Simulation summary

At the LAK on r2SCAN geometries level, an O atom (bonded to 2 In, 1 Ga and 1 Zn at 1.92 to 2.25 Å) in low-density amorphous InGaZnO4 (4.75 g/cm³) (defect-free, quenched sample 4) (remark: such values missed their lab check; a learned potential made the glass) shows an electric quadrupole coupling constant C_Q of the O-17 nucleus of 2.19 MHz.
According to r2SCAN, an O atom (bonded to 2 Ga and 1 Zn; 3.73 Å from the defect) at interstitial H (charge +1; as a hydroxyl; nearest metals Zn at 2.6 Å, In at 2.6 Å, In at 2.8 Å, Zn at 2.8 Å and Ga at 3.0 Å) in amorphous In-Ga-Zn-O (In:Ga:Zn = 1:1:2) (remark: such values missed their lab check; a learned potential made the glass) has an electric quadrupole coupling constant C_Q of the O-17 nucleus of 5.04 MHz and an asymmetry ηQ of the quadrupole coupling tensor of 0.86.
According to r2SCAN, an O atom (bonded to 1 In and 2 Ga; 2.03 Å from the defect) at interstitial H (charge +1; as a hydroxyl; nearest metals Ga at 2.4 Å, Zn at 2.6 Å, In at 2.7 Å, Ga at 2.8 Å and In at 2.9 Å) in amorphous In-Ga-Zn oxide (In:Ga:Zn = 2:2:1) (remark: such values missed their lab check; a learned potential made the glass) has an electric quadrupole coupling constant C_Q of the O-17 nucleus of -4.91 MHz and an asymmetry ηQ of the quadrupole coupling tensor of 0.82.
According to HSE06 on r2SCAN geometries, an O atom (bonded to 2 In, 1 Ga and 1 Zn at 1.84 to 2.32 Å) in amorphous In-Ga-Zn-O (In:Ga:Zn = 3:1:1) (defect-free, quenched sample 3) (remark: such values missed their lab check; a learned potential made the glass) has an electric quadrupole coupling constant C_Q of the O-17 nucleus of -2.88 MHz.
At the LAK on r2SCAN geometries level, an O atom (bonded to 4 In; 2.87 Å from the defect) at an O vacancy holding two H (charge 0; as two H on metals; the missing O was bonded to 3 In; nearest metals In at 1.7 Å, In at 2.3 Å, In at 2.3 Å, In at 3.1 Å and In at 3.6 Å) in amorphous In-Ga-Zn-O (In:Ga:Zn = 10:1:1) (remark: such values missed their lab check; a learned potential made the glass) shows an electric quadrupole coupling constant C_Q of the O-17 nucleus of 2.20 MHz.
At the HSE06 on r2SCAN geometries level, an O atom (bonded to 1 Ga and 3 Zn; 3.85 Å from the defect) at interstitial H (charge -1; as H on metal; nearest metals Zn at 1.7 Å, Zn at 1.7 Å, Zn at 2.6 Å, Ga at 2.6 Å and Zn at 3.4 Å) in amorphous oxide of Ga and Zn in the atomic ratio 1:2 (remark: such values missed their lab check; a learned potential made the glass; usually not the lowest form at this charge; the sign means little, as η is near 1) shows an electric quadrupole coupling constant C_Q of the O-17 nucleus of -3.82 MHz.
At the LAK on r2SCAN geometries level, an O atom (bonded to 1 In, 1 Ga and 1 Zn; 3.78 Å from the defect) at interstitial H (charge +1; as a hydroxyl; nearest metals Ga at 2.7 Å, In at 2.8 Å, In at 2.8 Å, In at 2.8 Å and Zn at 2.9 Å) in amorphous In-Ga-Zn-O (In:Ga:Zn = 3:1:2) (remark: such values missed their lab check; a learned potential made the glass; includes a lasting rearrangement of the glass) shows an electric quadrupole coupling constant C_Q of the O-17 nucleus of 5.41 MHz.
According to LAK on r2SCAN geometries, an O atom (bonded to 1 In, 2 Ga and 1 Zn at 1.89 to 2.43 Å) in amorphous In-Ga-Zn-O (In:Ga:Zn = 1:4:1) (defect-free, quenched sample 2) (remark: such values missed their lab check; a learned potential made the glass) has an electric quadrupole coupling constant C_Q of the O-17 nucleus of 4.93 MHz.
At the r2SCAN level, an O atom (bonded to 3 Ga; to 2 Ga and 1 Zn without the defect; 1.63 Å from the defect) at an O vacancy (charge +2; the missing O was bonded to 3 Ga; nearest metals Ga at 2.0 Å, Ga at 2.2 Å, Ga at 2.4 Å, Zn at 3.1 Å and Ga at 3.1 Å) in amorphous Ga-Zn oxide (Ga:Zn = 2:1) (remark: such values missed their lab check; a learned potential made the glass) shows an electric quadrupole coupling constant C_Q of the O-17 nucleus of 6.48 MHz and an asymmetry ηQ of the quadrupole coupling tensor of 0.38.
At the LAK on r2SCAN geometries level, an O atom (bonded to 3 Ga; 2.93 Å from the defect) at an O vacancy holding one H (charge +1; as H on metal; the missing O was bonded to 3 Ga; nearest metals Ga at 1.7 Å, Ga at 2.5 Å, Ga at 2.6 Å, Ga at 3.6 Å and Ga at 3.6 Å) in Ga2O3 in the amorphous state (remark: such values missed their lab check; a learned potential made the glass; includes a lasting rearrangement of the glass) shows an electric quadrupole coupling constant C_Q of the O-17 nucleus of 3.94 MHz.
According to HSE06 on r2SCAN geometries, an O atom (bonded to 4 In; 3.67 Å from the defect) at an O vacancy (charge +2; the missing O was bonded to 3 In; nearest metals In at 2.5 Å, In at 2.7 Å, In at 2.8 Å, In at 2.9 Å and In at 3.6 Å) in In2O3 in the amorphous state (remark: such values missed their lab check; a learned potential made the glass) has an electric quadrupole coupling constant C_Q of the O-17 nucleus of 1.63 MHz.
At the LAK on r2SCAN geometries level, an O atom (bonded to 1 In and 2 Ga at 1.82 to 2.17 Å) in amorphous In-Ga-Zn-O (In:Ga:Zn = 1:3:2) (defect-free, quenched sample 5) (remark: such values missed their lab check; a learned potential made the glass) shows an electric quadrupole coupling constant C_Q of the O-17 nucleus of 4.02 MHz.